[r²SCAN] Cu2S2SeSn [Cmc2_1, #36], (110) facet, 17.3 Å slab: IP = 5.0 eV
[WC] LiMgH3 [R-3], (11-20) surface, 5.0 Å film: IP = 4.9 eV
[HSE06@PBE] Pb4S2SeTe [C2/m], (100) surface, 14.0 Å film: IP = 5.7 eV
[MS-PBEl] N3Sc2Y [P4/nmm, #129], (100) facet, 6.5 Å slab: IP = 3.0 eV